Computed values

Within r2SCAN, an O atom (bonded to 1 In and 2 Ga at 1.82 to 2.17 Å) in amorphous InGaZnO$_4$ generated with a cooling rate of 270 K/ps (non-defective cell, melt-quench realization 6) (remark: such values missed their lab check; a learned potential made the glass) is found to have a ¹⁷O quadrupolar coupling constant C_Q of 4.79 MHz and an EFG asymmetry parameter η of 0.72.